Simulation summary

| Formula | Symmetry | Method | Result |
|---|---|---|---|
| Cu3VTe2S2 | Cmm2 | r2SCAN | electronic dielectric constant 8.73; frequency of the softest optical mode at the Brillouin-zone center 71 cm^-1; maximum phonon frequency ω_max at Γ (with NAC) 440 cm^-1 |
| TiMgLa2O6 | P2_1/m, monoclinic | PBEsol | electronic dielectric constant 5.35; frequency of the softest optical mode at the Brillouin-zone center 87 cm^-1; maximum phonon frequency ω_max at Γ (with NAC) 708 cm^-1 |
| VLiO3 | C2/m, monoclinic | r2SCAN | electronic dielectric constant 4.29 |
| PdLiKAs2 | Cmcm, orthorhombic | r2SCAN | electronic dielectric constant 13.87 |
| HfPbF6 | Cmme, orthorhombic | r2SCAN | electronic dielectric constant 2.84; lowest optic-mode frequency ω_opt,min -29 cm^-1; maximum phonon frequency ω_max at Γ (with NAC) 568 cm^-1; maximum refractive index n over all polarization directions 1.69; largest principal component of the Born dynamical charge on hafnium 5.19 e |
| CuBiO2 | P2_1/m, monoclinic | PBEsol | electronic dielectric constant 7.46; frequency of the softest optical mode at the Brillouin-zone center 63 cm^-1; maximum phonon frequency ω_max at Γ (with NAC) 668 cm^-1; mean polar phonon frequency 105 cm^-1 |
| AgTiF5 | Immm | r2SCAN | electronic dielectric constant 2.85; frequency of the softest optical mode at the Brillouin-zone center -23 cm^-1; maximum phonon frequency ω_max at Γ (with NAC) 749 cm^-1; birefringence in the static limit 3.68 |
| GaCuCl4 | P-42c, tetragonal | r2SCAN | electronic dielectric constant 3.17; lowest optic-mode frequency ω_opt,min 51 cm^-1; maximum phonon frequency ω_max at Γ (with NAC) 384 cm^-1; ν(Cu) for oscillation in unison with its own images 108 cm^-1 |
| CuCsO2 | Cmcm, orthorhombic | HSE06 | electronic dielectric constant 3.42; frequency of the softest optical mode at the Brillouin-zone center 51 cm^-1; maximum phonon frequency ω_max at Γ (with NAC) 726 cm^-1 |
| ordered K1.5Na0.5SO4 | P-3m1, trigonal | r2SCAN | electronic dielectric constant 2.28 |
| HgSb2S4 | C2/m, monoclinic | r2SCAN | electronic dielectric constant 8.38; frequency of the softest optical mode at the Brillouin-zone center 12 cm^-1; maximum phonon frequency ω_max at Γ (with NAC) 373 cm^-1; total width of the hyperbolic bands 253 cm^-1 |
| Sn2Na3Cl7 | P1, triclinic | r2SCAN | electronic dielectric constant 3.15 |
| vacancy-ordered double perovskite Cs2GeCl6 | Fm-3m | HSE06 | electronic dielectric constant 2.61; frequency of the softest optical mode at the Brillouin-zone center 46 cm^-1; maximum phonon frequency ω_max at Γ (with NAC) 331 cm^-1 |
| CaTl2F4 | I4/mmm, tetragonal | r2SCAN | electronic dielectric constant 3.29; lowest optic-mode frequency ω_opt,min 41 cm^-1; highest phonon frequency 416 cm^-1 |
| GaBiSe3 | C2/m, monoclinic | r2SCAN | electronic dielectric constant 11.22 |
| B2SO6 | I-42d, tetragonal | r2SCAN | electronic dielectric constant 2.70; lowest optic-mode frequency ω_opt,min 107 cm^-1; maximum phonon frequency ω_max at Γ (with NAC) 1375 cm^-1; spectral width with ε′ < 0 between 770 and 1250 cm⁻¹ 28 cm^-1 |
| NaSbS2 | R-3m, rhombohedral | r2SCAN | electronic dielectric constant 8.73; frequency of the softest optical mode at the Brillouin-zone center 19 cm^-1; maximum phonon frequency ω_max at Γ (with NAC) 287 cm^-1; mean polar phonon frequency 19 cm^-1 |
| RbTaO3 | Pm-3m | r2SCAN | electronic dielectric constant 5.16; frequency of the softest optical mode at the Brillouin-zone center -135 cm^-1; maximum phonon frequency ω_max at Γ (with NAC) 731 cm^-1 |
| AlNaSiO4 | P2_1/c, monoclinic | r2SCAN | electronic dielectric constant 2.26 |
| Th2Si(P2O7)3 | P21 | r2SCAN | electronic dielectric constant 2.72; frequency of the softest optical mode at the Brillouin-zone center 35 cm^-1; maximum phonon frequency ω_max at Γ (with NAC) 1286 cm^-1 |
| Ca(SCN)2 | P21/c | r2SCAN | electronic dielectric constant 3.27 |
| RaPbHf2S6 | R3 | r2SCAN | electronic dielectric constant 8.60 |
| Li3NbOCl5 | P2/m | r2SCAN | electronic dielectric constant 3.82 |
| Ba3CaOCl6 | P63mc | r2SCAN | electronic dielectric constant 3.01 |